| formula | symmetry | case | theory | mean outward relaxation of the nearest neighbours around the defect [Å] | largest displacement of a host atom [Å] |
|---|---|---|---|---|---|
| TiIrGe | P-62c, #190 | neutral V_Ti, 36-atom cell | r²SCAN | -0.026 | 0.188 |
| Cd5Zn3Se2Te6 | R3m | neutral Cd vacancy (site 4 of 5), 48-atom cell | r²SCAN | -0.289 | 0.320 |
| Pt4Cu3Sn | I4/mmm, #139 | neutral V_Cu (next to 4 Cu and 8 Pt), 32-atom cell | r²SCAN | -0.027 | 0.050 |
| BaAg3Sb2 | P-1 | neutral Sb vacancy (5-fold site), 24-atom cell | r²SCAN | -0.114 | 0.346 |